First-principles data

We ran PBEsol at r2SCAN's lattice on P on C's site next to a vacancy of C in 4H-SiC in P63mc (4H polytype, charge -1, C1 symmetry, atom: the defect's P, with 4 Si as neighbours) (remark: the structure may be metastable in r2SCAN) and found that its largest wavenumber from the one-atom partial Hessian (rest of the lattice frozen) is 453 cm-1.